Calculated properties

[CCSD(T)//ωB97X-D3(BJ)] the gas-phase dissociation HiPr-fmd → CH3CHNHCHNCH(CH3)2 + CH3, parent molecule: N,N'-diisopropylformamidine (remark: not checked against measurements): BDE(0 K) = 3.50 eV